First-principles data

LAK on r²SCAN geometries gives an O atom (neighbours Ga at 1.84 Å (which has 4 O), Ga at 1.88 Å (3 O), In at 2.16 Å (5 O); 2.53 Å from the defect) at an O vacancy holding one H (charge 0; as H on metal; the missing O was bonded to 2 In and 1 Ga; nearest metals Ga at 1.8 Å, In at 2.2 Å, In at 2.4 Å, Ga at 3.3 Å and Zn at 3.3 Å) in underdense amorphous InGaZnO₄ of density 4.75 g/cm³ (remark: a learned potential made the glass; it may ionize in a larger cell; this form is never the stable one in HSE06) a s-orbital spin population in the atom's PAW sphere of 0.018 electrons and an atomic p spin population (PAW sphere) of 0.050 electrons.
DFT (r2SCAN) gives an O atom (neighbours Ga at 1.83 Å (which has 3 O), Zn at 2.10 Å (4 O), Ga at 2.11 Å (5 O), Zn at 2.11 Å (4 O); 3.21 Å from the defect) at an O vacancy (charge +1; the missing O was bonded to 3 Ga; nearest metals Ga at 1.5 Å, Ga at 2.0 Å, Ga at 2.9 Å, Zn at 3.4 Å and Ga at 3.5 Å) in a-GaZnO (Ga:Zn = 2:1) (remark: a learned potential made the glass; this form is never the stable one in HSE06) a s-orbital spin population in the atom's PAW sphere of 0.004 electrons and an atomic p spin population (PAW sphere) of 0.097 electrons.
HSE06 on r²SCAN geometries gives an H atom (neighbours Zn at 1.86 Å (which has 4 O), Ga at 1.94 Å (4 O), Ga at 2.19 Å (4 O); nearest O at 2.13 and 2.16 Å) with the most spin in its sphere at interstitial H (charge 0; as H on metal; nearest metals Zn at 1.9 Å, Ga at 1.9 Å, Ga at 2.2 Å, Ga at 2.9 Å and Zn at 2.9 Å) in a-GaZnO (Ga:Zn = 5:1) (remark: a learned potential made the glass; this form is never the stable one in HSE06) a s-orbital spin population in the atom's PAW sphere of 0.289 electrons.